compound, symmetry, system, method, result
N1 Pt1 V3, Pm-3m, "nitrogen-site hydrogen (H_N), 1 in 7", DFT-HSE06, density of states within about 0.4 eV of the Fermi level 0.604 states/eV per atom
Ca2 Li1 O6 Ru1, P21/c, -, MGGAC, density of states within about 0.4 eV of the Fermi level 0.316 states/eV per atom; spin polarisation near the Fermi level 89.71 %; largest spin moment on one atom 0.861 μB